Sr2PtGeN (P21/m) / r²SCAN / reflectance (450 nm) 28 % / reflectance (550 nm) 41 % / reflectance (633 nm) 41 % / reflectance (650 nm) 40 %
BaAg8Al4 (I4/mmm) / r²SCAN / reflectance (450 nm) 61 % / reflectance (550 nm) 64 % / reflectance (633 nm) 67 % / reflectance (650 nm) 68 %
orthorhombic Mg₆ZnGa₂ (Immm, No. 71) / r²SCAN / reflectance (450 nm) 71 % / reflectance (550 nm) 53 % / reflectance (633 nm) 21 % / reflectance (650 nm) 24 %
rhombohedral Cs₂AlU₃O₁₂ (R3̄m, No. 166) / r²SCAN / reflectance (450 nm) 17 % / reflectance (550 nm) 12 % / reflectance (633 nm) 10 % / reflectance (650 nm) 10 %
tetragonal LaY₂Ga (P4/mmm, No. 123) / r²SCAN / reflectance (450 nm) 60 % / reflectance (550 nm) 53 % / reflectance (633 nm) 56 % / reflectance (650 nm) 57 %
tetragonal Zr₂Cu₂Au (P4/mbm, No. 127) / r²SCAN / reflectance (450 nm) 47 % / reflectance (550 nm) 45 % / reflectance (633 nm) 51 % / reflectance (650 nm) 50 %
tetragonal ZrCu₂Ga₂ (I4/mmm, No. 139) / r²SCAN / reflectance (450 nm) 39 % / reflectance (550 nm) 48 % / reflectance (633 nm) 50 % / reflectance (650 nm) 50 %
cubic Zr₄Re₂N (Fd3̄m, No. 227) / r²SCAN / reflectance (450 nm) 54 % / reflectance (550 nm) 59 % / reflectance (633 nm) 60 % / reflectance (650 nm) 61 %
monoclinic Ba₂Zn₂Ga₃ (C2/m, No. 12) / r²SCAN / reflectance (450 nm) 51 % / reflectance (550 nm) 48 % / reflectance (633 nm) 50 % / reflectance (650 nm) 50 %
hexagonal LuPtP (P6̄m2, No. 187) / r²SCAN / reflectance (450 nm) 39 % / reflectance (550 nm) 44 % / reflectance (633 nm) 46 % / reflectance (650 nm) 45 %
tetragonal Ca₄PdPt (P4/mmm, No. 123) / r²SCAN / reflectance (450 nm) 44 % / reflectance (550 nm) 73 % / reflectance (633 nm) 68 % / reflectance (650 nm) 67 %
La2Au3Zn (Fmmm) / r²SCAN / reflectance (450 nm) 52 % / reflectance (550 nm) 58 % / reflectance (633 nm) 72 % / reflectance (650 nm) 73 %
Mg2WRh5B2 (P4/mbm) / r²SCAN / reflectance (450 nm) 50 % / reflectance (550 nm) 46 % / reflectance (633 nm) 47 % / reflectance (650 nm) 48 %
tetragonal Ag₉Ga₂Sn (P4/mmm, No. 123) / r²SCAN / reflectance (450 nm) 55 % / reflectance (550 nm) 86 % / reflectance (633 nm) 90 % / reflectance (650 nm) 90 %
monoclinic Hf₄CO (P2₁/c, No. 14) / r²SCAN / reflectance (450 nm) 40 % / reflectance (550 nm) 42 % / reflectance (633 nm) 47 % / reflectance (650 nm) 48 %
monoclinic Sc₆PN₂S₃ (C2/m, No. 12) / r²SCAN / reflectance (450 nm) 23 % / reflectance (550 nm) 20 % / reflectance (633 nm) 22 % / reflectance (650 nm) 23 %
NbWS4 (Pm) / r²SCAN+rVV10 / reflectance (450 nm) 36 % / reflectance (550 nm) 33 % / reflectance (633 nm) 28 % / reflectance (650 nm) 28 %
La7Ir5 (C2/m) / r²SCAN / reflectance (450 nm) 48 % / reflectance (550 nm) 50 % / reflectance (633 nm) 48 % / reflectance (650 nm) 47 %
tetragonal NbRh₅Zn₂ (I4/mmm, No. 139) / r²SCAN / reflectance (450 nm) 65 % / reflectance (550 nm) 65 % / reflectance (633 nm) 65 % / reflectance (650 nm) 66 %
orthorhombic Sr₂IrPtIn₄ (Amm2, No. 38) / r²SCAN / reflectance (450 nm) 49 % / reflectance (550 nm) 45 % / reflectance (633 nm) 53 % / reflectance (650 nm) 55 %
orthorhombic ZrTiAuN (Cmcm, No. 63) / r²SCAN / reflectance (450 nm) 51 % / reflectance (550 nm) 49 % / reflectance (633 nm) 54 % / reflectance (650 nm) 55 %
cubic TiPdZnIn (F4̄3m, No. 216) / r²SCAN / reflectance (450 nm) 39 % / reflectance (550 nm) 41 % / reflectance (633 nm) 44 % / reflectance (650 nm) 46 %
orthorhombic YbCoGe₂ (Cmcm, No. 63) / r²SCAN / reflectance (450 nm) 37 % / reflectance (550 nm) 39 % / reflectance (633 nm) 47 % / reflectance (650 nm) 49 %
tetragonal ThSbSe (P4/nmm, No. 129) / r²SCAN+rVV10 / reflectance (450 nm) 41 % / reflectance (550 nm) 32 % / reflectance (633 nm) 34 % / reflectance (650 nm) 36 %